DFT results

Task: estimate the r²SCAN+D4 result for a sheet of monoclinic Ag$_2$CdP$_2$S$_6$ (space group #15) (1 layer).
Answer: electron affinity 3.77 eV